Compound, Symmetry, Functional, Result
Be₃N₄W, "I4̄2m, No. 121", DFT-r2SCAN, computed direct band gap 3.71 eV
LaAcB4C2, R-3m, DFT-r2SCAN, volume per atom 13.5 Å³ per atom
Gd₃H₂C₃O₁₁, "P3, No. 143", DFT-HSE06, formation enthalpy -2.25 eV atom⁻¹
BiCs₂GaGeSe₃, "P1̄, No. 2", DFT-PBEsol, volume per atom 35.0 Å³ per atom